First-principles data

- ordered Ga₀.₂₅Al₀.₇₅P (space group #215), Moᵢ center, an ordered alloy: r2SCAN meta-GGA (remark: the spin is unsure; a lower state may be missing) Mo site-projected magnetic moment inside the PAW augmentation sphere, defect charge +1 0.70 μB
- galena (PbS) (space group #225), Mo_Pb center: r2SCAN+rVV10 (remark: the spin is unsure) Mo site-projected magnetic moment inside the PAW augmentation sphere, defect charge +1 2.49 μB